{"compound": "isolated Ir adatom at an Zn-alloyed B-type step edge on Ir(111) (Zn in alternate edge sites)", "method": "DFT-PBEsol", "remark": "the adatom is metastable, as it's lower once it enters or rearranges the surface; the added element's arrangement is assumed", "step attachment energy at the ascending step edge, relative to the terrace (negative if bound to the step) [eV]": -1.046}
{"compound": "Mo adatom at a close-packed step on Mo(110) with Ni at alternate step-edge sites", "method": "RPBE", "remark": "the adatom is metastable, as it's lower once it enters or rearranges the surface; the added element's arrangement is assumed", "step attachment energy at the ascending step edge, relative to the terrace (negative if bound to the step) [eV]": -0.509}
{"compound": "single Cu adatom at an A-type step on Cu(111) with 50% Si in the edge row, at every other site", "method": "r2SCAN+rVV10", "remark": "the added element's arrangement is assumed", "step attachment energy at the ascending step edge, relative to the terrace (negative if bound to the step) [eV]": -0.755}
{"compound": "single Rh adatom at an A-type step on Rh(111) with 50% In in the edge row, at every other site", "method": "r2SCAN+rVV10", "remark": "the slab's magnetism may be an artefact; the added element's arrangement is assumed", "step attachment energy at the ascending step edge, relative to the terrace (negative if bound to the step) [eV]": -1.173}
{"compound": "single Ti adatom at a square-microfacet (A-type) step on the Ru(0001) surface", "method": "RPBE", "step attachment energy at the ascending step edge, relative to the terrace (negative if bound to the step) [eV]": -0.891}